DFT results

According to PET-OMat-S (machine-learned potential), orthorhombic PSeSn [No. 71] has a softest optical mode frequency at q = 0 (negative if unstable) of -54.75 cm^-1.

According to r2SCAN, cubic antiperovskite GeOSr3 [No. 221] has a softest optical mode frequency at q = 0 (negative if unstable) of 70.16 cm^-1.